With DFT (PBEsol), we obtain for BaZn2Ga2N4 (space group P42/m) a bulk elastic modulus of 137 GPa.
Calculations on NaCa$_{3}$TaO$_{6}$ (space group R$\bar{3}$c, No. 167) with DFT (r2SCAN) yield a bulk elastic modulus of 105 GPa.
With r2SCAN+rVV10, we obtain for gold (space group R$\bar{3}$, No. 148) a bulk elastic modulus of 144 GPa. Experimentally, Au (fcc, Fm-3m) has a bulk modulus of 171 GPa (298 K, from elastic constants).
With DFT (r2SCAN), we obtain for Al$_{2}$Si$_{2}$B$_{2}$O$_{5}$N$_{2}$(PO$_{4}$)(OH) (space group P1, No. 1) a bulk elastic modulus of 45 GPa.
Calculations on Ni$_{5}$Zn$_{3}$Ga$_{2}$ (space group C2/m, No. 12) with DFT (r2SCAN) yield a bulk elastic modulus of 173 GPa.
Calculations on SrCuGe (space group P6$_{3}$/mmc, No. 194) with DFT (r2SCAN) yield a bulk elastic modulus of 59 GPa.
With r2SCAN+rVV10, we obtain for Hg$_{2}$Zn$_{5}$Al$_{2}$Se$_{6}$S$_{4}$ (space group P$\bar{4}$m2, No. 115) a bulk elastic modulus of 48 GPa.
Calculations on ZnTh2N2 (space group I4/mmm) with DFT (r2SCAN) yield a bulk elastic modulus of 71 GPa.
With r2SCAN+U+rVV10, we obtain for Ni4TiGeRe4Te2O28 (space group P312) a bulk elastic modulus of 64 GPa.
Calculations on bismuth monotelluride (space group Pm, No. 6) with r2SCAN+rVV10 yield a bulk elastic modulus of 37 GPa.
With DFT (r2SCAN), we obtain for In$_{2}$SeS$_{2}$ (space group Fddd, No. 70) a bulk elastic modulus of 50 GPa.
Calculations on Cs$_{2}$KSc$_{9}$Hf$_{6}$N$_{18}$ (space group P$\bar{3}$1m, No. 162) with DFT (r2SCAN) yield a bulk elastic modulus of 167 GPa.
With DFT (r2SCAN), we obtain for Ga$_{14}$TcSiN$_{16}$ (space group Cm, No. 8) a bulk elastic modulus of 192 GPa.
Calculations on Co6ZnGa5 (space group P-3m1) with DFT (r2SCAN) yield a bulk elastic modulus of 166 GPa.
With DFT (r2SCAN), we obtain for SrPdBN (space group P4/nmm) a bulk elastic modulus of 110 GPa.
Calculations on Cs9K3Fe2W4O24 (space group P-3m1) with r2SCAN+U yield a bulk elastic modulus of 24 GPa.